Simulation summary

| formula | system | method | remark | average back-bond ICOHP to Ge before surface modification (bonds that stay intact, surface Ge that receives 1 added Br) [eV] | post-modification mean ICOHP of surviving Ge-Ge back bonds at surface Ge bonded to 1 added Br [eV] |
|---|---|---|---|---|---|
| initially unpassivated, dimerized germanium (100) in the buckled p(2×2) structure, after adsorbing 6.3 bromine atoms per nm² | 1.28 nm² cell | r2SCAN+rVV10 | from a provisional projection | -4.86 | -4.97 |